| crystal | space group | system | functional | vacuum work function [eV] |
|---|---|---|---|---|
| HfZr4CN4 | Imm2 | (010) surface, 6.8 Å film | r2SCAN+SOC | 2.3 |